Simulation summary

formula; space group; theory; remark; energy of formation [eV per atom]; measured
W₂MoSe₂Te₄; No. 156; rVV10; -; -0.17; -
Ta₃As₂; No. 83; BEEF-vdW; -; -0.33; -
VRuPdSi₃; No. 25; DFT (PBEsol); -; -0.34; -
Y₂TiLi₆; No. 191; DFT (LDA); doubtful: it includes the strain energy of another functional's geometry; 0.32; -
Hf₄CrN₄; No. 87; MACE-MPA-0 (machine-learned potential); -; -1.44; -
ordered Ge₀.₇₅Si₀.₂₅; No. 51; DFT (PBEsol); -; 0.01; -
W₄S₂Te₃Se₃; No. 6; r2SCAN+rVV10; -; -0.47; -
AlSb; Cm; r2SCAN-L; -; 0.14; AlSb (zincblende, F-43m): formation enthalpy = -50.4 kJ/mol (298.15 K)